First-principles data

With r2SCAN meta-GGA, we obtain for Cu substituting for Co (site 1 of 2) in Ti2IrRhCo2Al2 (P-4m2) (1 in 8) (remark: doubtful) a density of states N(E) averaged over approximately E_F ± 0.4 eV of 0.367 states/eV per atom, a DOS spin polarization near E_F of 57.95 %, a total spin moment per cell of 6.064 μ_B and a largest local spin magnetic moment μ_spin of 1.346 μ_B.
Calculations on Mg2HgZn2Te5 (Imm2) with evGW@r2SCAN yield a computed largest spacing between adjacent energy levels near the Fermi level of 2.084 eV and a computed E_LUMO − E_HOMO of 2.084 eV.
With GGA-PBEsol, we obtain for a neutral Y vacancy (site 2 of 3) in Y5Zr3N8 (R-3m) (32-atom cell) a density of states N(E) averaged over approximately E_F ± 0.4 eV of 0.132 states/eV per atom.
With r2SCAN meta-GGA, we obtain for neutral antisite vanadium on the Mo sublattice (next to 8 Mo) in VMo6 (R-3m) (periodic cell with 28 atoms) a density of states N(E) averaged over approximately E_F ± 0.4 eV of 0.521 states/eV per atom.
Calculations on the (100) surface of VTaC2 (C2/m) (12.9 Å film) with vdW-DF yield a density of states N(E) averaged over approximately E_F ± 0.2 eV of 0.444 states/eV per atom.
Calculations on Pd8SnAs2 (P-1) with PET-MAD-S 1.6 (machine-learned potential) yield a heat of formation of -0.43 eV atom⁻¹.
Calculations on the (100) surface of YRuZn2 (I4/mmm) (8.0 Å film) with HSE06 hybrid DFT yield an E_vac − E_F of 3.62 eV.
Calculations on a Bi substitutional on Ge (site 2 of 9) in Sn2Ge9Si5 (Cm) (1 out of 27) with HSE06 hybrid DFT yield a density of states N(E) averaged over approximately E_F ± 0.4 eV of 0.150 states/eV per atom.
With HSE06 hybrid DFT, we obtain for Co3Ru3Ge2Si (P-62m) (remark: doubtful: it relaxed to a cell whose proportions differ from the given one's by over 8%) a computed band gap of 0.00 eV.
Calculations on the (111) surface of body-centered cubic V (thickness t = 16.2 Å) with DFT-LDA yield an E_vac − E_F of 4.14 eV. Experimentally, V (Im-3m) has a work function of 4.1 eV (W0 in W = W0 + alpha T, extrapolated to 0 K, thermionic emission).
With GGA-PBEsol, we obtain for a Hf substitutional on Sr (next to 4 P and 3 Pt) in Sr4Pt3P (Pmm2) (1 out of 16) a substitutional energy of 0.81 eV.
Calculations on Ta2Mo3 (I4/mmm) with TASK yield a density of states N(E) averaged over approximately E_F ± 0.4 eV of 0.512 states/eV per atom.
Calculations on Ru2NiPtAl4 (Cmmm) with SevenNet-l3i5 (machine-learned potential) yield an alloy formation enthalpy from the P4/mmm parent compounds RuPtAl2 and RuNiAl2 of -4.642 meV atom⁻¹.
Calculations on the (11-20) surface of ScZrSnC (P6_3mc) (thickness t = 5.0 Å) with GAM (remark: doubtful: it includes the strain energy of another functional's geometry) yield a surface energy of 1.81 J m-2.
Calculations on a Te substitutional on P in Al4N3P (P3m1) (1 out of 4) with GGA-PBEsol yield a density of states N(E) averaged over approximately E_F ± 0.4 eV of 0.122 states/eV per atom.
With vdW-DF-C09, we obtain for the (10-10) surface of NiPtBi2 (P-3m1) (thickness t = 11.1 Å) a surface energy of 1.06 J m-2.
Calculations on a W substitutional on Cr in MoCr4Pt (F-43m) (1 out of 16) with r2SCAN meta-GGA yield a cell length a of 6.759 angstrom, a doped-site bond distance d_avg, averaged over the 6 nearest neighbours of 2.476 angstrom and a change in cell volume per atom of 1.920 %.
Calculations on a P substitutional on S in MoSTe (Pnma) (1 out of 8) with HSE06+D3(BJ) (remark: doubtful: a missing or small moment may come from starting with too little spin, or none) yield a computed largest spacing between adjacent energy levels near the Fermi level of 0.453 eV, a computed E_LUMO − E_HOMO of 0.000 eV, a total spin moment per cell of 0.000 μ_B and a largest local spin magnetic moment μ_spin of 0.000 μ_B.
Calculations on the (10-10) surface of SnTe2 (P-3m1) (thickness t = 11.1 Å) with rev-vdW-DF2 yield a density of states N(E) averaged over approximately E_F ± 0.2 eV of 0.844 states/eV per atom.
With r2SCAN+D3(BJ)-ATM, we obtain for the (11-20) surface of ZnAlPS (R3m) (thickness t = 13.4 Å) a surface energy of 0.91 J m-2.
With GGA-PBEsol, we obtain for the (110) surface of VMn2Zn (P4/mmm) (thickness t = 4.1 Å) (remark: doubtful) a surface energy of 2.31 J m-2.
Calculations on the (010) surface of Cs4RuO4 (C2/m) (thickness t = 6.6 Å) with HSE06 hybrid DFT yield an average nearest-neighbor distance of 2.282 angstrom, a slab thickness d between the centres of the outermost atoms of 4.994 angstrom and a minimum interatomic distance of 1.835 angstrom.
Calculations on Sc3Cu2AgSe6 (P-31m) with DFT-LDA (remark: doubtful: it includes the strain energy of another functional's geometry) yield an alloy formation enthalpy from the P-3m1 parent compounds ScCuSe2 and ScAgSe2 of 17.35 meV atom⁻¹.
With GGA-PBEsol, we obtain for a (10-10)-cut slab of K2AlF6 (approximately 10 Å thick, indexed in the ordered unit cell, with Cs on the outermost K sites) a density of states N(E) averaged over approximately E_F ± 0.2 eV of 1.530 states/eV per atom.